Simulation summary

compound	space group	functional	average DOS within approximately ±0.2 eV of the Fermi level [states/eV per atom]	⟨v_F⟩ [10⁵ m/s]
CdAgZn2	Fm-3m	DFT (LDA)	0.189	15.14